First-principles data

At the HSE06+D3(BJ) level, VF5 [Cc] (at 1.5 GPa) shows a calculated smallest direct gap of 5.453 eV.

At the PBEsol level, BaVNiSb2 [I-4m2, no. 119] shows a net magnetic moment of 0.2 μB per atom.

According to PBEsol, MgCdS2 [R3m] has a calculated band gap of 1.8 eV.

According to r2SCAN, Ca4TeO3 [Pm-3m, no. 221] has a volume of 20 Å³ per atom.

At the r2SCAN level, Ti3V3C4Si2 [P3m1, no. 156] (using the Ti3Ta3C4Si2 cell parameters) shows a density of states within about 0.4 eV of the Fermi level of 0.478 states/eV per atom.

According to LDA, MgAs2 [I4122, no. 98] has a lowest optical phonon at the zone centre (negative if imaginary) of 75.47 cm⁻¹.

At the rev-vdW-DF2 level, RbTlCuAuI4 [C2, no. 5] (-0.5% axial strain in the [100] direction) shows an energy relative to the unstrained cell of 0.053 meV/atom and a uniaxial stress, positive in tension of -0.126 GPa.

At the PBEsol level, CuPN2 [I-42d, no. 122] shows a lowest optical phonon at the zone centre (negative if imaginary) of 118.7 cm⁻¹ and a lattice thermal conductivity along the c axis at 300 K of 18.39 W/(m K).